Crystal & System & Functional & Remark & Result \\
\hline
the reaction W(CH3)6* → W(CH3)5* + CH3* on Si-terminated tetragonal WSi2(112) & - & optB88-vdW//rev-vdW-DF2 & the same calculation in rev-vdW-DF2 missed its lab check & Ea from the adsorbed reactant 0.17 eV; ETS − E(gas-phase reactant) -0.56 eV \\
the reaction Mo((CH3)3CN)2* → Mo(CH3C(CH2)(CH3)N)((CH3)3CN)* + H* on Si-terminated tetragonal MoSi2(112) & - & RPBE//rev-vdW-DF2 & - & Ea from the adsorbed reactant 1.76 eV \\
transfer of one bromine atom from adsorbed MoNBr2 to the Mo/N-terminated β-Mo2N(001) surface to leave adsorbed MoNBr & - & optB88-vdW//rev-vdW-DF2 & the same calculation in rev-vdW-DF2 missed its lab check; the saddle has no imaginary mode on a rigid slab; an earlier saddle may be higher & Ea from the adsorbed reactant 0.17 eV \\
CH3OH(a) → CH3O(a) + H(a) on the Si-terminated (111) face of NiSi2 & - & RPBE//rev-vdW-DF2 & - & Ea from the adsorbed reactant 0.51 eV; ETS − E(gas-phase reactant) 0.54 eV \\
elementary step SiH2OCH(CH2N(CH3)2)(CH3)* → SiHOCH(CH2N(CH3)2)(CH3)* + H* on the (111) surface of copper & - & RPBE//rev-vdW-DF2 & - & Ea from the adsorbed reactant 0.17 eV \\
the reaction CH3I* → CH3* + I* on Si-terminated C49-TiSi2(021) (axes a < c < b) & - & optB88-vdW//rev-vdW-DF2 & the same calculation in rev-vdW-DF2 missed its lab check & Ea from the adsorbed reactant 0.56 eV; ETS − E(gas-phase reactant) 0.00 eV \\
H-transfer step from adsorbed CHNH2 to the Mo(110) surface, CHNH2* → CNH2* + H* & - & optB88-vdW//rev-vdW-DF2 & the same calculation in rev-vdW-DF2 missed its lab check & Ea from the adsorbed reactant 0.36 eV \\
the reaction BHOC(CH3)(CHC(CH3)(O))* → acac* + BH* on Ru(0001) & acac: acetylacetonate & rev-vdW-DF2 & this method missed its lab check & Ea from the adsorbed reactant 1.27 eV \\
AlHCl2* → AlCl2* + H* on Al/Ir-terminated IrAl(110) & - & RPBE//rev-vdW-DF2 & a bond is so stretched that an adsorbate may be little more than its pieces & Ea from the adsorbed reactant 0.19 eV \\
the reaction AlFI* → AlF* + I* on Al-terminated Al3Ti(110) & - & optB88-vdW//rev-vdW-DF2 & the same calculation in rev-vdW-DF2 missed its lab check; the top lies below the separated reactants or products & Ea from the adsorbed reactant 0.25 eV \\
the reaction CH3O* → HCHO* + H* on Co/Si-terminated CoSi2(110) & - & r2SCAN+rVV10//rev-vdW-DF2 & the same calculation in rev-vdW-DF2 missed its lab check; the barrier may be too low, as DFT didn't follow the whole path & Ea from the adsorbed reactant 1.27 eV \\
SiCl* → Cl* + Si* step on silicon-terminated NbSi2(10-12) & - & r2SCAN+rVV10//rev-vdW-DF2 & the same calculation in rev-vdW-DF2 missed its lab check & Ea from the adsorbed reactant 0.89 eV \\
C2H2* → CHC* + H* on Al/Ni-terminated NiAl(110) & - & rev-vdW-DF2 & this method missed its lab check & Ea from the adsorbed reactant 1.43 eV; ETS − E(gas-phase reactant) -0.72 eV \\
breakup of surface-bound B2 into 2 adsorbed B on TaSi2(10-12) terminated by Si & - & RPBE//rev-vdW-DF2 & the surface itself rearranges; a lower path, on which other bonds change too, may exist & Ea from the adsorbed reactant 0.97 eV \\
reaction Ti(N(CH3)2)2(NH)* → Ti(N(CH3)2)(NH)* + N(CH3)2* on N/Ti-terminated TiN(100) & - & optB88-vdW//rev-vdW-DF2 & the same calculation in rev-vdW-DF2 missed its lab check & Ea from the adsorbed reactant 1.81 eV \\
dissociation of adsorbed SiH2I2 into adsorbed SiHI2 and an adsorbed H atom on Ni-terminated δ-Ni2Si(100) (axes b < a < c) & - & rev-vdW-DF2 & this method missed its lab check; an adsorbate has partly split; it probably has a faster way to split & Ea from the adsorbed reactant 0.17 eV \\